Calculated properties

ωB97M-V//ωB97X-D3(BJ) run on gaseous ZnEt(SiMe3), name: ethyl(trimethylsilyl)zinc finished: root-mean-square radius of the orbital emptied on vertical ionisation = 2.4 angstrom